Within unimolecular rate theory on CCSD(T)//PBE0-D3(BJ), gaseous MoOF3 (p = 10 Pa, p(N2) = 100 Pa) (remark: the same calculation in ωB97M-V missed its lab check on main-group rates) is found to have a log10 of an upper bound on the total one-step unimolecular decomposition rate in s⁻¹ at 100 °C of -45.1, a log10 of an upper bound on the total one-step unimolecular decomposition rate in s⁻¹ at 200 °C of -32.2, a log10 of an upper bound on the total one-step unimolecular decomposition rate in s⁻¹ at 300 °C of -23.9 and a log10 of an upper bound on the total one-step unimolecular decomposition rate in s⁻¹ at 400 °C of -18.1.